First-principles data

We ran PET-OMat-S (machine-learned potential) on Pb5Hg3S4Se4 (space group R3m) and found that its volume is 34.2 Å³/atom.
We ran DFT (PBE) on NbMoN2 (space group P63/mmc) (using the WMoN2 cell parameters) and found that its mean distance to the nearest neighbour is 2.162 Å and its mean distance from the Nb site to its 6 nearest neighbours is 2.241 Å.
When K2PtCl6-type Rb2WCl6 (-3% biaxial strain in (111), no Poisson relaxation) is calculated with DFT (r2SCAN), the density of states within about 0.2 eV of the Fermi level is 1.082 states/eV per atom.
We ran DFT (r2SCAN) on barium titanate (space group I4/m) and found that its lattice constant a is 12.60 Å, its lattice constant c is 3.847 Å, its density is 5.073 g/cm³, its mean distance to the nearest neighbour is 1.978 Å, its shortest distance from O to its first shell of neighbours is 1.805 Å and its longest distance from O to its first shell of neighbours is 1.985 Å. When BaTiO3 (tetragonal, P4mm) is measured, the density is 6000 kg/m³.
When berndtite (tin disulfide) (space group P-3m1) (-0.8% (0001) biaxial strain) is calculated with PBE+D3(BJ), the strain normal to the (0001) plane is 0.708 %.
When hafnium tetrachloride (space group P2/c) (uniaxial strain ∥ [001]: +1%) is calculated with PBE+D3(BJ), the energy relative to the unstrained cell is 0.058 meV/atom and the uniaxial stress, positive in tension is 0.332 GPa.
When Al3As2Sb (space group Imm2) (uniaxial strain ∥ [100]: +2.4%) is calculated with DFT (PBEsol), the lowest optical phonon at the zone centre (negative if imaginary) is 73.13 cm⁻¹.
We ran PBE+D3 on Cd2PI (space group R3m) (-1.5% biaxial strain in (0001), no Poisson relaxation) (remark: doubtful: the gap is so narrow that the bands may be crossed or inverted) and found that its computed smallest direct gap is 0.023 eV.